## self-diffusion along the symmetric tilt grain boundary of hcp Ru (boundary plane (10-12), tilt axis [1-210])
RPBE results
remark: the same calculation in r2SCAN missed its lab check
Ru vacancy migration energy along [1-210]: 1.88 eV
Ru vacancy migration energy along [10-1-1]: 2.34 eV
ruthenium self-interstitial migration barrier, [1-210] direction: 0.14 eV